{"formula": "BaNiCuSi", "sg": "P6_3mc", "xc": "PET-OMat-S (machine-learned potential)", "remark": "without LO-TO splitting", "highest optical phonon frequency at Γ [cm-1]": 323}
{"formula": "Y3Ru2Zn", "sg": "P4/mmm", "xc": "PBEsol", "remark": "without LO-TO splitting", "highest optical phonon frequency at Γ [cm-1]": 214}